Ni3Pt4 (space group R3, no. 146), (10-11)-oriented surface, terminated by Ni over Pt, Ni and Pt / r2SCAN meta-GGA / E_vac − E_F: 4.80 eV